formula & system & method & remark & base-10 logarithm of the uptake rate on Mo(110) relative to HfO$_{2}$ at 150 °C & base-10 logarithm of the uptake rate on Mo(110) relative to HfO$_{2}$ at 250 °C & base-10 logarithm of the uptake rate on Mo(110) relative to HfO$_{2}$ at 350 °C \\
\hline
clean Mo(110) vs. amorphous HfO$_{2}$ with 6.7 OH/nm² & initial uptake of tetrakis(dimethylamido)hafnium after the inhibitor pyridine (100 Pa; a layer with a one-molecule gap in each cell wherever it stays), 10 Pa precursor partial pressure & transition-state theory on rev-vdW-DF2//r2SCAN+rVV10 (no better than guessing on published processes) & this method missed its lab check on sticking probabilities; first steps on ideal surfaces, not a film's selectivity; one patch of a glass that a learned potential made; this approach missed its lab check on selectivity; uptake on Mo(110) may be too high & -13.7 & -13.0 & -12.3 \\